Calculated properties

Task: estimate the TASK on r2SCAN geometries result for Ge (Fd-3m) with Sb on 1.56% of the Ge sites (6.8×10²⁰ cm⁻³) (periodic array of neutral dopants, at the undoped r2SCAN lattice, no spin-orbit coupling, conduction band edge taken at L) (remark: not checked against measurements).
Answer: band velocity relative to the undoped band's (corrected for the array's band folding, at the Fermi surface) 1, spectral weight kept by the unfolded band (at the Fermi surface) 98 %, share of the band on Sb (at the Fermi surface) 3.4 % and share of the band on the replaced atom before doping (at the Fermi surface) 1.6 %

Task: estimate the r2SCAN meta-GGA result for SiC (polytype 4H, P63mc) with 3.8×10²⁰ cm⁻³ of Sn impurities at 0.781% occupancy of the C sublattice (neutral dopants periodically arranged on hexagonal sites (4 Si neighbors, symmetry 3m), undoped lattice constants from r2SCAN, SOC omitted) (remark: not checked against measurements; another form is close in energy, and other methods may prefer it).
Answer: band velocity relative to the undoped band's (corrected for the array's band folding, conduction band, at the level that one electron per dopant would reach) 0.98, spectral weight kept by the unfolded band (conduction band, at the level that one electron per dopant would reach) 81 %, share of the band on Sn (conduction band, at the level that one electron per dopant would reach) 2.4 % and share of the band on the replaced atom before doping (conduction band, at the level that one electron per dopant would reach) 0.1 %

Task: estimate the HSE06 on r2SCAN geometries result for SnO2 (P42/mnm) with Ce on 3.12% of the Sn sites (8.6×10²⁰ cm⁻³) (periodic array of neutral dopants, at the undoped r2SCAN lattice, no spin-orbit coupling) (remark: not checked against measurements).
Answer: band velocity relative to the undoped band's (corrected for the array's band folding, conduction band, at the level that one electron per dopant would reach) 0.89, spectral weight kept by the unfolded band (conduction band, at the level that one electron per dopant would reach) 76 %, share of the band on Ce (conduction band, at the level that one electron per dopant would reach) 11 % and share of the band on the replaced atom before doping (conduction band, at the level that one electron per dopant would reach) 1.8 %

Q: What does LAK on r2SCAN geometries give for SnO2 (P42/mnm) doped on the Sn site at an atomic ratio Mo/(Mo+Sn) of 6.25% (1.7×10²¹ cm⁻³) (non-SOC calculation, ordered array of neutral impurities, host at its undoped r2SCAN lattice constants) (remark: not checked against measurements)?
A: The band velocity relative to the undoped band's (corrected for the array's band folding, conduction band, at the level that one electron per dopant would reach) is 0.91, the spectral weight kept by the unfolded band (conduction band, at the level that one electron per dopant would reach) is 83 %, the share of the band on Mo (conduction band, at the level that one electron per dopant would reach) is 5.8 % and the share of the band on the replaced atom before doping (conduction band, at the level that one electron per dopant would reach) is 3.4 %.

Q: What does TASK on r2SCAN geometries give for InP (F-43m) with Ge on 3.12% of the P sites (6.1×10²⁰ cm⁻³) (periodic array of neutral dopants, at the undoped r2SCAN+rVV10 lattice, no spin-orbit coupling) (remark: not checked against measurements; the mass is rough, as the band is strongly mixed)?
A: The band velocity relative to the undoped band's (corrected for the array's band folding, at the Fermi surface) is 0.99.

Task: estimate the r2SCAN meta-GGA result for InAs (F-43m) with Zn replacing 3.7% of the In atoms (6.6×10²⁰ cm⁻³) (periodic doping, neutral charge state, lattice vectors held at pristine r2SCAN+rVV10 values, SOC off) (remark: not checked against measurements).
Answer: band velocity relative to the undoped band's (corrected for the array's band folding, at the Fermi surface) 0.99, spectral weight kept by the unfolded band (at the Fermi surface) 98 %, share of the band on Zn (at the Fermi surface) 1.7 % and share of the band on the replaced atom before doping (at the Fermi surface) 1.0 %

Q: What does r2SCAN meta-GGA give for SnO2 (P42/mnm) doped on the Sn site at an atomic ratio Sb/(Sb + Sn) = 2.08% (5.7×10²⁰ cm⁻³) (non-SOC calculation, ordered array of neutral impurities, host at its undoped r2SCAN lattice constants) (remark: not checked against measurements)?
A: The band velocity relative to the undoped band's (corrected for the array's band folding, at the Fermi surface) is 1, the spectral weight kept by the unfolded band (at the Fermi surface) is 96 %, the share of the band on Sb (at the Fermi surface) is 4.1 % and the share of the band on the replaced atom before doping (at the Fermi surface) is 1.1 %.

Task: estimate the TASK on r2SCAN geometries result for hafnium-doped β-Ga2O3 (C2/m) at a doping level of 9.5×10²⁰ cm⁻³ (2.5% of the gallium sites) (r2SCAN cell dimensions of the dopant-free crystal, periodic neutral dopants on 6-coordinate sites with O ligands, spin-orbit effects excluded) (remark: not checked against measurements).
Answer: band velocity relative to the undoped band's (corrected for the array's band folding, at the Fermi surface) 0.99, spectral weight kept by the unfolded band (at the Fermi surface) 98 %, share of the band on Hf (at the Fermi surface) 0.8 % and share of the band on the replaced atom before doping (at the Fermi surface) 1.3 %

Task: estimate the r2SCAN meta-GGA result for Si3Ge (space group P-4m2) with 12.5% of the Ge atoms replaced by C (1.5×10²¹ cm⁻³) (ordered alloy supercell, periodic charge-neutral doping, pristine r2SCAN lattice constants, SOC not included) (remark: not checked against measurements).
Answer: band velocity relative to the undoped band's (corrected for the array's band folding, conduction band, at the level that one electron per dopant would reach) 0.95, spectral weight kept by the unfolded band (conduction band, at the level that one electron per dopant would reach) 88 %, share of the band on C (conduction band, at the level that one electron per dopant would reach) 4.1 % and share of the band on the replaced atom before doping (conduction band, at the level that one electron per dopant would reach) 4.4 %

Q: What does HSE06 on r2SCAN+rVV10 geometries give for Nb-substituted 2H-MoS2 (P63/mmc, 12.5% of the Mo sublattice, 2.3×10²¹ dopants/cm³) (layered bulk, neutral dopants in a periodic supercell, undoped r2SCAN+rVV10 lattice parameters, without SOC) (remark: not checked against measurements; the band is ill-defined at some k-points)?
A: The band velocity relative to the undoped band's (corrected for the array's band folding, at the Fermi surface) is 1.06, the spectral weight kept by the unfolded band (at the Fermi surface) is 82 %, the share of the band on Nb (at the Fermi surface) is 3.7 % and the share of the band on the replaced atom before doping (at the Fermi surface) is 7.7 %.

Q: What does TASK on r2SCAN geometries give for SiC (polytype 4H, P63mc) with 7.6×10²⁰ cm⁻³ of Ga impurities at 1.56% occupancy of the C sublattice (neutral dopants periodically arranged on hexagonal sites (4 Si neighbors, symmetry 3m), undoped lattice constants from r2SCAN, SOC omitted) (remark: not checked against measurements; another form is close in energy, and other methods may prefer it)?
A: The band velocity relative to the undoped band's (corrected for the array's band folding, valence band, at the level that one hole per dopant would reach) is 0.93, the spectral weight kept by the unfolded band (valence band, at the level that one hole per dopant would reach) is 78 %, the share of the band on Ga (valence band, at the level that one hole per dopant would reach) is 0.6 % and the share of the band on the replaced atom before doping (valence band, at the level that one hole per dopant would reach) is 1.2 %.

Task: estimate the TASK on r2SCAN geometries result for InGaZnO4 (space group R3m) doped with 3.1×10²¹ cm⁻³ Zr on 25% of the Ga sites (gallium and zinc occupying different crystal layers, neutral dopant superlattice, r2SCAN cell parameters of the undoped host, SOC excluded) (remark: not checked against measurements).
Answer: band velocity relative to the undoped band's (corrected for the array's band folding, at the Fermi surface) 1.03, spectral weight kept by the unfolded band (at the Fermi surface) 89 %, share of the band on Zr (at the Fermi surface) 2.1 % and share of the band on the replaced atom before doping (at the Fermi surface) 4.8 %

Q: What does r2SCAN meta-GGA give for cubic SiC (3C, F-43m) with 3.7% of the carbon atoms replaced by germanium (1.8×10²¹ cm⁻³) (non-SOC calculation, ordered array of neutral impurities, host at its undoped r2SCAN lattice constants) (remark: not checked against measurements)?
A: The band velocity relative to the undoped band's (corrected for the array's band folding, conduction band, at the level that one electron per dopant would reach) is 0.99, the spectral weight kept by the unfolded band (conduction band, at the level that one electron per dopant would reach) is 93 %, the share of the band on Ge (conduction band, at the level that one electron per dopant would reach) is 3.3 % and the share of the band on the replaced atom before doping (conduction band, at the level that one electron per dopant would reach) is 1.1 %.

Task: estimate the LAK on r2SCAN geometries result for In-doped ZnO (P63mc, 1.39% of Zn sites substituted, 5.9×10²⁰ cm⁻³) (non-SOC calculation, ordered array of neutral impurities, host at its undoped r2SCAN lattice constants) (remark: not checked against measurements).
Answer: band velocity relative to the undoped band's (corrected for the array's band folding, at the Fermi surface) 0.99, spectral weight kept by the unfolded band (at the Fermi surface) 94 %, share of the band on In (at the Fermi surface) 5.2 % and share of the band on the replaced atom before doping (at the Fermi surface) 0.7 %

Task: estimate the HSE06 on r2SCAN geometries result for InGaZnO4 (space group R3m) doped with 3.1×10²¹ cm⁻³ Al on 25% of the Zn sites (gallium and zinc occupying different crystal layers, neutral dopant superlattice, r2SCAN cell parameters of the undoped host, SOC excluded) (remark: not checked against measurements).
Answer: band velocity relative to the undoped band's (corrected for the array's band folding, at the Fermi surface) 1.03, spectral weight kept by the unfolded band (at the Fermi surface) 97 %, share of the band on Al (at the Fermi surface) 0.9 % and share of the band on the replaced atom before doping (at the Fermi surface) 2.0 %

Task: estimate the LAK on r2SCAN geometries result for β-phase Ga2O3 (C2/m) at a doping level of 3.2×10²¹ cm⁻³ (In substituting for 8.33% of the Ga atoms) (r2SCAN cell dimensions of the dopant-free crystal, periodic neutral dopants on 6-coordinate sites with O ligands, spin-orbit effects excluded) (remark: not checked against measurements).
Answer: band velocity relative to the undoped band's (corrected for the array's band folding, conduction band, at the level that one electron per dopant would reach) 1, spectral weight kept by the unfolded band (conduction band, at the level that one electron per dopant would reach) 98 %, share of the band on In (conduction band, at the level that one electron per dopant would reach) 6.2 % and share of the band on the replaced atom before doping (conduction band, at the level that one electron per dopant would reach) 4.0 %

Q: What does TASK on r2SCAN geometries give for SnO2 (P42/mnm) doped on the O site at an atomic ratio Br/(Br+O) of 2.08% (1.1×10²¹ cm⁻³) (periodic array of neutral dopants, at the undoped r2SCAN lattice, site symmetry m, no spin-orbit coupling) (remark: not checked against measurements; another form is close in energy, and other methods may prefer it)?
A: The band velocity relative to the undoped band's (corrected for the array's band folding, at the Fermi surface) is 1, the spectral weight kept by the unfolded band (at the Fermi surface) is 95 %, the share of the band on Br (at the Fermi surface) is 1.8 % and the share of the band on the replaced atom before doping (at the Fermi surface) is 0.9 %.

Q: What does TASK on r2SCAN geometries give for β-Ga2O3 (C2/m) with F on 1.11% of the O sites (6.3×10²⁰ cm⁻³) (periodic array of neutral dopants, site beside 3 Ga (1 of them tetrahedral), at the undoped r2SCAN lattice, site symmetry m, no spin-orbit coupling) (remark: not checked against measurements; another form is close in energy, and other methods may prefer it)?
A: The band velocity relative to the undoped band's (corrected for the array's band folding, at the Fermi surface) is 1, the spectral weight kept by the unfolded band (at the Fermi surface) is 99 %, the share of the band on F (at the Fermi surface) is 0.4 % and the share of the band on the replaced atom before doping (at the Fermi surface) is 0.5 %.

Task: estimate the TASK on r2SCAN geometries result for crystalline silicon (Fd-3m) with 9.2×10²⁰ cm⁻³ of tin impurities occupying 1.85% of the lattice sites (non-SOC calculation, ordered array of neutral impurities, host at its undoped r2SCAN lattice constants) (remark: not checked against measurements).
Answer: band velocity relative to the undoped band's (corrected for the array's band folding, conduction band, at the level that one electron per dopant would reach) 1, spectral weight kept by the unfolded band (conduction band, at the level that one electron per dopant would reach) 98 %, share of the band on Sn (conduction band, at the level that one electron per dopant would reach) 2.1 % and share of the band on the replaced atom before doping (conduction band, at the level that one electron per dopant would reach) 1.9 %

Task: estimate the TASK on r2SCAN geometries result for bismuth-doped Si3Ge (P-4m2) containing 7.5×10²⁰ cm⁻³ of substitutional Bi_Si (2.08% of that sublattice) (ordered alloy, periodic array of neutral dopants, site beside 2 Si and 2 Ge, at the undoped r2SCAN lattice, site symmetry mm2, no spin-orbit coupling) (remark: not checked against measurements; another form is close in energy, and other methods may prefer it).
Answer: band velocity relative to the undoped band's (corrected for the array's band folding, at the Fermi surface) 0.98, spectral weight kept by the unfolded band (at the Fermi surface) 80 %, share of the band on Bi (at the Fermi surface) 8.5 % and share of the band on the replaced atom before doping (at the Fermi surface) 1.5 %

Q: What does LAK on r2SCAN geometries give for In2O3:Nb (Ia-3, [Nb] = 9.5×10²⁰ cm⁻³, 3.12% of In sites) (dopants: neutral and periodic, site neighbors: 6 O, lattice: undoped r2SCAN, site symmetry: 2, SOC: off) (remark: not checked against measurements; another form is close in energy, and other methods may prefer it; the mass is rough, as the band is strongly mixed)?
A: The band velocity relative to the undoped band's (corrected for the array's band folding, at the Fermi surface) is 0.67.

Q: What does LAK on r2SCAN geometries give for bulk GaAs (F-43m) in which Si substitutes for 6.25% of the Ga (N_Si = 1.4×10²¹ cm⁻³) (non-SOC calculation, ordered array of neutral impurities, host at its undoped r2SCAN lattice constants) (remark: not checked against measurements)?
A: The band velocity relative to the undoped band's (corrected for the array's band folding, at the Fermi surface) is 0.99, the spectral weight kept by the unfolded band (at the Fermi surface) is 90 %, the share of the band on Si (at the Fermi surface) is 7.3 % and the share of the band on the replaced atom before doping (at the Fermi surface) is 3.9 %.

Task: estimate the HSE06 on r2SCAN geometries result for ZnO (P63mc) with Al on 6.25% of the Zn sites (2.6×10²¹ cm⁻³) (periodic array of neutral dopants, at the undoped r2SCAN lattice, no spin-orbit coupling) (remark: not checked against measurements).
Answer: band velocity relative to the undoped band's (corrected for the array's band folding, at the Fermi surface) 1.02, spectral weight kept by the unfolded band (at the Fermi surface) 97 %, share of the band on Al (at the Fermi surface) 1.8 % and share of the band on the replaced atom before doping (at the Fermi surface) 2.7 %

Task: estimate the LAK on r2SCAN geometries result for crystalline germanium (Fd-3m) with 6.8×10²⁰ cm⁻³ of indium impurities occupying 1.56% of the lattice sites (periodically repeated neutral dopants, lattice constants fixed at the undoped r2SCAN values, no SOC, L-point conduction band edge) (remark: not checked against measurements).
Answer: band velocity relative to the undoped band's (corrected for the array's band folding, at the Fermi surface) 0.99, spectral weight kept by the unfolded band (at the Fermi surface) 85 %, share of the band on In (at the Fermi surface) 5.3 % and share of the band on the replaced atom before doping (at the Fermi surface) 1.6 %

Q: What does LAK on r2SCAN geometries give for Si3Ge (P-4m2) with Al on 1.04% of the Si sites (3.8×10²⁰ cm⁻³) (ordered alloy, periodic array of neutral dopants, site beside 2 Si and 2 Ge, at the undoped r2SCAN lattice, site symmetry mm2, no spin-orbit coupling) (remark: not checked against measurements; another form is close in energy, and other methods may prefer it)?
A: The band velocity relative to the undoped band's (corrected for the array's band folding, at the Fermi surface) is 0.96, the spectral weight kept by the unfolded band (at the Fermi surface) is 88 %, the share of the band on Al (at the Fermi surface) is 2.7 % and the share of the band on the replaced atom before doping (at the Fermi surface) is 0.7 %.

Q: What does LAK on r2SCAN geometries give for cubic SiC (3C, F-43m) with 3.12% of the carbon atoms replaced by bismuth (1.5×10²¹ cm⁻³) (non-SOC calculation, ordered array of neutral impurities, host at its undoped r2SCAN lattice constants) (remark: not checked against measurements; the mass is rough, as the band is strongly mixed)?
A: The band velocity relative to the undoped band's (corrected for the array's band folding, at the Fermi surface) is 1.05.

Task: estimate the HSE06 on r2SCAN geometries result for Si3Ge (P-4m2) with Sb on 3.12% of the Ge sites (3.8×10²⁰ cm⁻³) (ordered alloy, periodic array of neutral dopants, at the undoped r2SCAN lattice, no spin-orbit coupling) (remark: not checked against measurements).
Answer: band velocity relative to the undoped band's (corrected for the array's band folding, at the Fermi surface) 1.02, spectral weight kept by the unfolded band (at the Fermi surface) 97 %, share of the band on Sb (at the Fermi surface) 4.3 % and share of the band on the replaced atom before doping (at the Fermi surface) 1.3 %

Task: estimate the LAK on r2SCAN geometries result for InGaZnO4 (R3m) with Y on 25% of the Ga sites (3.1×10²¹ cm⁻³) (crystal with Ga and Zn in separate layers, periodic array of neutral dopants, at the undoped r2SCAN lattice, no spin-orbit coupling) (remark: not checked against measurements).
Answer: band velocity relative to the undoped band's (corrected for the array's band folding, conduction band, at the level that one electron per dopant would reach) 1.04, spectral weight kept by the unfolded band (conduction band, at the level that one electron per dopant would reach) 85 %, share of the band on Y (conduction band, at the level that one electron per dopant would reach) 3.4 % and share of the band on the replaced atom before doping (conduction band, at the level that one electron per dopant would reach) 4.5 %

Task: estimate the LAK on r2SCAN geometries result for Mg-doped GaN (P63mc, 1.39% of Ga sites substituted, 6.1×10²⁰ cm⁻³) (non-SOC calculation, ordered array of neutral impurities, host at its undoped r2SCAN lattice constants) (remark: not checked against measurements).
Answer: band velocity relative to the undoped band's (corrected for the array's band folding, at the Fermi surface) 0.93, spectral weight kept by the unfolded band (at the Fermi surface) 77 %, share of the band on Mg (at the Fermi surface) 0.5 % and share of the band on the replaced atom before doping (at the Fermi surface) 0.3 %

Q: What does HSE06 on r2SCAN geometries give for InGaZnO4 (R3m) with Ta on 25% of the Zn sites (3.1×10²¹ cm⁻³) (crystal with Ga and Zn in separate layers, periodic array of neutral dopants, at the undoped r2SCAN lattice, site symmetry m, no spin-orbit coupling) (remark: not checked against measurements; another form is close in energy, and other methods may prefer it)?
A: The band velocity relative to the undoped band's (corrected for the array's band folding, at the Fermi surface) is 1.04, the spectral weight kept by the unfolded band (at the Fermi surface) is 86 %, the share of the band on Ta (at the Fermi surface) is 4.8 % and the share of the band on the replaced atom before doping (at the Fermi surface) is 2.0 %.

Q: What does LAK on r2SCAN geometries give for ZnO (P63mc) with Br on 2.78% of the O sites (1.2×10²¹ cm⁻³) (periodic array of neutral dopants, at the undoped r2SCAN lattice, no spin-orbit coupling) (remark: not checked against measurements)?
A: The band velocity relative to the undoped band's (corrected for the array's band folding, at the Fermi surface) is 1, the spectral weight kept by the unfolded band (at the Fermi surface) is 96 %, the share of the band on Br (at the Fermi surface) is 1.1 % and the share of the band on the replaced atom before doping (at the Fermi surface) is 1.5 %.

Task: estimate the TASK on r2SCAN geometries result for In-site-doped InGaZnO4 (R3m, W/(W + In) = 6.25 at.%, N_W = 7.7×10²⁰ cm⁻³) (crystal with Ga and Zn in separate layers, periodic array of neutral dopants, at the undoped r2SCAN lattice, site symmetry 3m, no spin-orbit coupling) (remark: not checked against measurements; dopant states pin the Fermi level, so the carrier count is an estimate).
Answer: band velocity relative to the undoped band's (corrected for the array's band folding, conduction band, at the level that 0.5 electrons per dopant would reach) 0.96, spectral weight kept by the unfolded band (conduction band, at the level that 0.5 electrons per dopant would reach) 92 %, share of the band on W (conduction band, at the level that 0.5 electrons per dopant would reach) 5.6 % and share of the band on the replaced atom before doping (conduction band, at the level that 0.5 electrons per dopant would reach) 1.7 %